hybrid DFT (HSE06) gives Tc on Al's site in alpha-Al2O3 in R-3c (net spin 1 μB at charge +3 and 2 μB at charge +2) (remark: such barriers missed their lab check, and real ones can be far lower) a classical activation energy for hole capture at charge +2, from the CC diagram of 0.14 eV and a Marcus barrier height for hole trapping at the defect with charge +2 of 0.13 eV.

PBEsol (partly with r²SCAN force constants) + T-matrix predicts that Cuᵢ in cubic indium arsenide in F4̄3m (q = +1) (remark: not checked against measurements; the defect's scattering is probably a little low; a charged defect's resonance can depend on the cell's size; the host's gap nearly or wholly closes in this functional) has a lowest-lying phonon scattering resonance frequency, phase-shift derived, sharp or broad of 1.1 THz.

r²SCAN+rVV10 on rev-vdW-DF2 geometries predicts that an ordered monolayer of the phosphonic acid C4H11O3P (R-PO(OH)2 → RPO3H* + ½ H2, R = butyl) on (111) face of bare platinum (remark: this kind of calculation missed its lab check; at one density or more, includes a rearrangement of the surface) has a most favourable monolayer density in terms of energy per molecule (of 3.75, 4.28 and 5) of 3.75 molecules/nm².

r²SCAN ΔSCF on r²SCAN+rVV10 geometries gives a surface Hf atom (bonded to 4 O and 2 F, and to F of the adsorbate; 1.1 Å below the adsorbate-free surface's top heavy atom) beside intact adsorbed hexafluoroacetylacetone (enol) on fluorinated monoclinic HfO2(001), with 7.6 bridging F per nm² (coverage 0.95 per nm²) (remark: its lab check passed, but had no case like this; one of several forms of this termination; the surface is metastable, as it has a lower form; its calibration, in a metal, may not carry over; at best metastable, as a reacted form is lower; less sure for a transition metal in a compound) a Hf 4f7/2 core-level binding energy (CLBE, from the surface's pre-adsorption vacuum level, aligned to one measured peak) of 23.31 eV.